First-principles data

Calculations on a substitutional C impurity at the O site in baddeleyite-type hafnium oxide (O site surrounded by 4 Hf atoms averaging 2.20 Å away, m_tot(q = -1) = 1 μB, m_tot(q = -2) = 0 μB) with r²SCAN + one-dimensional multiphonon theory with HSE06 coupling (remark: one charge is never the lowest (negative U); the host also self-traps holes; from an extrapolated curve; other routes probably dominate; such values missed their lab check badly, and real capture can be far faster) yield a direct multiphonon hole capture cross-section at 300 K, charge state -2 of 4.7e-21 cm².